Simulation summary

Crystal	Symmetry	Functional	Cell volume per atom [Å³ per atom]
monoclinic BeCd2Te3	#9	HISS	29.9